First-principles data

formula  space group  system  theory  remark  result
carborundum  F-43m, #216  N_Si at the Si core of the 30° Shockley partial dislocation, Burgers vector 1/6⟨112⟩, line along ⟨110⟩, glide plane (111), core structure: glide set, with its core atoms paired along the line, one defect per 12.3 Å of line  r²SCAN  -  distance from N to its nearest atom (in the bulk, charge +1) 1.68 Å; Löwdin charge of N (in the bulk, charge +1) 0.04 e
short-circuited Ir(111)/wurtzite Ga$_{0.67}$Sc$_{0.33}$N(0001)/Ir(111) capacitor  -  8 cation layers, chemically ordered alloy with zigzag chains of the minority cation, face-centered cubic Ir strained to fit the film, sharp single-domain model, interface from which the polarization points away  r2SCAN+rVV10  not checked against measurements  areal density of contacts from the film's Sc to the electrode's Ir 14.1 per nm²; shortest length of contacts from the film's Sc to the electrode's Ir 2.73 Å; mean length of contacts from the film's Sc to the electrode's Ir 3.21 Å